[r²SCAN] orthorhombic InN₄PZn₂ (Pmn2₁, no. 31), Zn 2p, reference: zinc, in space group 194: core-level-to-VBM binding energy difference = 1020.37 eV, core-level shift = -1.43 eV, initial-state CLS = -2.88 eV, screening correction to the initial-state core-level shift = 1.45 eV
[r²SCAN] orthorhombic BaO₅RuSr₂ (Immm, no. 71): total magnetic moment per atom = 0.00 μB/atom